{"formula": "chalcopyrite CuAlSe2", "sg": "I-42d", "case": "temperature: 600, carriers: holes, doping: 19", "xc": "r2SCAN", "μh (AMSET, 600 K, second-best axis) [cm2/V·s]": 11, "POP share of the total hole scattering rate at 600 K (pure crystal) [%]": 97, "hole POP scattering rate at 600 K (undoped crystal) [per ps]": 106.6, "hole mobility at p = 10¹⁹ cm⁻³ and 600 K (AMSET) [cm2/V·s]": 9, "AMSET electrical conductivity at 600 K for a hole concentration of 10¹⁹ cm⁻³ [S/cm]": 14, "p-type PF_max (AMSET, best axis, 600 K) [μW/(cm K²)]": 16.8}